Formula  System  Functional  Remark  net Hf deposition per ALD cycle at 400 °C [atoms/nm²]  net Si deposition per ALD cycle at 400 °C [atoms/nm²]
thermal ALD of HfSi on Si-terminated HfSi(210) (axes b < c < a) from Hf(CH3)2Cp2, then Si2H6  doses: 10 Pa for 2 s then 100 Pa for 10 s, with 5 s purges  a mean-field microkinetic model on optB88-vdW//rev-vdW-DF2 (worse than guessing on published processes)  this model missed its lab check; the model has no sink for the precursor's carbon, so any that stays limits growth; no growth of HfSi, with solid SiC favoured; that may be false, as this functional puts deposition too far uphill  0.00  0.00